Q: What does r2SCAN+rVV10 give for a single Cu adatom at a B-type step on Cu(111) with Mg in every other edge site (remark: the adatom is metastable, as it's lower once it enters or rearranges the surface; the added element's arrangement is assumed)?
A: The closest Cu contact distance at the base of the step is 2.33 Å, the Bader charge at the foot of the step is -0.24 e and the magnitude of the Hirshfeld spin moment at the step's foot is 0.00 Bohr magnetons.